First-principles data

crystal; system; theory; remark; -1/-2 trap level above the valence band edge of amorphous Al2O3 [eV]
oxygen vacancy near the a-Al2O3/a-SiO2 interface; z = 1.2 Å into amorphous Al2O3, with z = 0 at interface 2; DFT (r2SCAN); "one site in one model; one charge is only metastable; the glass itself may hold the carrier; the same calculation in HSE06 missed its lab check"; 4.52